Calculated properties

SrPdZnGe2 (space group I-4m2) (ε_[100] = +3%, uniaxial) was studied in PBE+SOC, where its density of electronic states g(E) within roughly 0.2 eV on either side of the Fermi level equals 0.349 states/eV per atom.

NbW (space group P4/mmm) was studied in PBE, where its density of electronic states g(E) within roughly 0.2 eV on either side of the Fermi level equals 0.662 states/eV per atom and its mean Fermi speed equals 7.194 10⁵ m/s.

Within r2SCAN, zinc-blende AlN ((001) biaxial strain, ε_∥ = +1.6%, ε_⊥ = 0) is found to have an energy difference ΔE with respect to the unstrained lattice of 7.579 meV/atom and a half-trace of the in-plane stress tensor (compression negative) of 7.052 GPa.

Within MACE-MPA-0 (machine-learned potential), RuNiCuAl (space group P4mm) is found to have an isotropic shear modulus μ (Hill approximation) of 65.20 GPa, an isotropic Young's modulus in the Voigt–Reuss–Hill (VRH) scheme of 174.5 GPa, a stiffness matrix element C11 of 234.6 GPa, a stiffness matrix element C12 of 131.3 GPa, a stiffness matrix element C13 of 169.3 GPa and a stiffness matrix element C33 of 209.7 GPa.

Within PBE, RhPtCu6 (space group P-6m2) ((10-10) biaxial strain, ε = +2%) is found to have a cell volume per atom of 13.1 Å³/atom.

Within PBE, Hf2PdPtGeSi (space group Pmm2) is found to have a hole eff. mass (directional harmonic avg.) of 0.423 m0.

Within r²SCAN+rVV10, MoAsBr (space group R3m) (under 1 GPa) is found to have a frequency of the lowest Γ-point optical mode (negative values denote imaginary frequencies) of 146.7 cm-1.

SrRuO3 (space group Cmcm) (under 5 GPa) was studied in PBEsol, where its total DOS at the Fermi energy equals 0.429 states/eV per atom.

Within r2SCAN, ordered W0.5Mo0.5O3 (space group P4mm) ((001) biaxial strain, ε_∥ = -2.4%, ε_⊥ = 0) is found to have a calculated VBM–CBM gap of 0.49 eV.

ordered PbSnSe1.5Te1.5 (space group Cm) was studied in PET-OMat-S (machine-learned potential) (remark: doubtful: it includes the strain energy of another functional's geometry), where its ΔH_f equals -0.27 eV atom⁻¹.

Within PBEsol, PtAg2Au3 (space group P4mm) (remark: doubtful: it includes the strain energy of another functional's geometry) is found to have a ΔH_f of 0.01 eV atom⁻¹.

Within PBEsol, NaHF2 (space group R-3m) is found to have a calculated VBM–CBM gap of 6.85 eV.

Within GFN1-xTB (tight binding), ordered InAs0.5P0.5 (space group P-4m2) ((001) biaxial strain, ε = +2.4%) (remark: without LO-TO splitting) is found to have a maximum zone-center phonon frequency (no LO-TO splitting) of 319 cm-1.

Within PBEsol, CoNi3Si4 (space group R3) ((0001) biaxial strain, ε_∥ = -1.5%, ε_⊥ = 0) is found to have a density of electronic states g(E) within roughly 0.2 eV on either side of the Fermi level of 0.251 states/eV per atom, an energy difference ΔE with respect to the unstrained lattice of 7.927 meV/atom and a half-trace of the in-plane stress tensor (compression negative) of -7.921 GPa.

Within PBE, LaRhGe3 (space group I4mm) is found to have a density of electronic states g(E) within roughly 0.2 eV on either side of the Fermi level of 0.326 states/eV per atom.

Ru2PtPd2Ni3 (space group Pmm2) was studied in r2SCAN, where its cell volume per atom equals 13.0 Å³/atom.